monoclinic Ba3BiRuIrO9 in Cc, monoclinic by DFT (r2SCAN) → depth of absorption at 30.4 nm by TDDFT 18.9 nm, depth of absorption at 58.4 nm by TDDFT 5.0 nm, reflectance at 30.4 nm by TDDFT 1.17 %, reflectance at 58.4 nm by TDDFT 15.9 %
orthorhombic Ba2MnSe3 in Pnma, orthorhombic by DFT (r2SCAN) → depth of absorption at 30.4 nm by TDDFT 72.9 nm, depth of absorption at 58.4 nm by TDDFT 8.9 nm, reflectance at 30.4 nm by TDDFT 0.36 %, reflectance at 58.4 nm by TDDFT 10.0 %